First-principles data

| Compound | Symmetry | System | Theory | Remark | Result |
|---|---|---|---|---|---|
| CuAgZn₄Al₂Se₈ | Cm | - | HSE06 | - | density 4.971 g/cm³; mean distance to the nearest neighbour 2.413 Å; lattice constant a 13.32 Å; lattice constant b 7.994 Å; lattice constant c 9.667 Å; β of the conventional cell 133.4 ° |
| Sr₂PtZn₇ | P4̄m2 | neutral antisite platinum on the zinc sublattice (site 1 of 5), 30-atom cell, from the pure elements | HSE06 | doubtful: it includes the strain energy of another functional's geometry | formation energy -1.37 eV |
| Ti₅Se₄ | I4/m | (101)-oriented surface, 12.9 Å film | PBEsol | - | density of states within about 0.2 eV of the Fermi level 0.916 states/eV per atom |
| Ru₃Pd₃Al₄Ga₂ | C2/m | - | r2SCAN | - | density of states within about 0.4 eV of the Fermi level 0.217 states/eV per atom; energy of mixing from RuPdGa2 and RuPdAl2 in the P4/mmm structure -0.368 meV/atom |